| compound | symmetry | system | functional | remark | substitution energy [eV] |
|---|---|---|---|---|---|
| ordered AlP0.6As0.4 | I-4m2 | zinc incorporated on the aluminum sublattice (next to 4 As), site fraction 1/25 | DFT (LDA) | doubtful: it includes the strain energy of another functional's geometry | 1.5 |